wolframite-type ScNbO4 (P2/c), +1% [001] uniaxial strain | DFT (PBEsol) | ε(0): 28
K2TlBiI4Br2 (P1) | MACE-MPA-0+D3(BJ) (machine-learned potential) | Hill shear modulus: 3.75 GPa | aggregate Young's modulus Y (VRH): 10.36 GPa | isotropic Poisson ratio (VRH): 0.382 | longitudinal sound velocity vl (polycrystalline): 2.108 km s⁻¹ | isotropic aggregate VS: 0.921 km s⁻¹ | Debye temperature ΘD from the average sound velocity: 88.01 K
Ca4Ru (Pm-3m) | DFT-LDA | B0: 36 GPa
Ga4BAs3Sb2 (R3m) | r2SCAN meta-GGA | mean atomic volume: 23 Å³ per atom